{"formula": "cubic Hf3ZrCN3", "sg": "#221", "case": "biaxially strained by +1.6% in the (110) plane", "xc": "WC", "electronic density of states near the Fermi level (within about 0.2 eV) [states/eV per atom]": 0.287}
{"formula": "Mg2GeO4", "sg": "I-42m", "xc": "MACE-MPA-0 (machine-learned potential)", "G_H [GPa]": 29.24, "Young's modulus (Voigt–Reuss–Hill average) [GPa]": 77.93, "elastic tensor component C11 [GPa]": 104.9, "elastic tensor component C12 [GPa]": 65.20, "elastic tensor component C13 [GPa]": 67.57, "elastic tensor component C33 [GPa]": 89.95, "experimental value": "Mg2GeO4 (spinel, Fd-3m): shear modulus = 110 GPa (single crystal, 298 K)"}
{"formula": "monoclinic PtNi5", "sg": "#10", "xc": "DFT-PBEsol", "average volume per atom [Å³ per atom]": 11.2}
{"formula": "hexagonal Mg3Ir2RhSn3", "sg": "#189", "case": "same cell size and shape as Mg3Ir2RhGa3", "xc": "r²SCAN+SOC", "electronic density of states near the Fermi level (within about 0.2 eV) [states/eV per atom]": 0.363}
{"formula": "monoclinic MgZn2Cl6", "sg": "#12", "xc": "r²SCAN+rVV10", "remark": "doubtful: it includes the strain energy of another functional's geometry", "heat of formation [eV atom⁻¹]": -1.66}
{"formula": "monoclinic ordered TiTe0.5Se2.5", "sg": "#6", "xc": "DFT-r2SCAN", "electronic density of states near the Fermi level (within about 0.4 eV) [states/eV per atom]": 0.178}
{"formula": "Sb2Se2Te", "sg": "R-3m", "xc": "r²SCAN+D3(BJ)", "remark": "without LO-TO splitting", "top zone-centre optical mode [cm^-1]": 197}
{"formula": "rhombohedral Cd2In2O5", "sg": "#160", "xc": "DFT-HSE06", "average volume per atom [Å³ per atom]": 14.6}
{"formula": "rhombohedral Pt3Cu2", "sg": "#166", "case": "external pressure of 12 GPa", "xc": "PET-OMat-S (machine-learned potential)", "average volume per atom [Å³ per atom]": 13.5}
{"formula": "Pb3O4", "sg": "Pbam", "case": "+3% uniaxial strain along [010]", "xc": "DFT-r2SCAN", "energy relative to the unstrained structure [meV atom⁻¹]": 4.003, "uniaxial tensile stress (negative in compression) [GPa]": 2.418}
{"formula": "tetragonal HfTi2InC", "sg": "#123", "xc": "DFT-HSE06", "remark": "without LO-TO splitting", "top zone-centre optical mode [cm^-1]": 644}
{"formula": "tetragonal La6Ti3O2", "sg": "#139", "xc": "MACE-MPA-0 (machine-learned potential)", "bulk modulus B_0 [GPa]": 39}
{"formula": "Ti3Ru3IrRh2Al3", "sg": "Imm2", "xc": "DFT-r2SCAN", "average volume per atom [Å³ per atom]": 13.9}
{"formula": "monoclinic NaGaAs", "sg": "#12", "xc": "DFT-HSE06", "computed VBM–CBM gap [eV]": 0.64}
{"formula": "trigonal CoNi3Cu8", "sg": "#164", "xc": "DFT-PBEsol", "elastic tensor component C13 [GPa]": 109.3, "elastic tensor component C33 [GPa]": 327.3, "elastic tensor component C44 [GPa]": 60.17, "highest Γ-point phonon frequency of the simulation cell [cm^-1]": 283.1, "largest single-site spin moment (m_max) [Bohr magnetons]": 1.547, "ΔE_mix vs. P-3m1 NiCu2 and P-3m1 CoCu2 [meV atom⁻¹]": 11.09}
{"formula": "orthorhombic TaNb2HfN4", "sg": "#25", "xc": "r²SCAN+SOC", "heat of formation [eV atom⁻¹]": -1.36}